Computed values

We ran r2SCAN on r2SCAN+rVV10 geometries on a free-standing (001) slab of monoclinic (P21/c) Hf0.5Zr0.5O2 with 6 cation layers (Hf and Zr in alternate planes, 2×1 cell, bare, doped with 1 Y for Hf and 1 interstitial H per 53 Å² cell, dopants in the outermost cation layer at the face with the lower vacuum level before doping) (remark: not checked against measurements) and found that its solution energy (taking up bixbyite Y2O3 and H2O and giving off monoclinic HfO2) is -1.591 eV per Y and its change on doping in the vacuum-level step (face with the higher vacuum level before doping minus face with the lower vacuum level before doping) is 0.72 eV.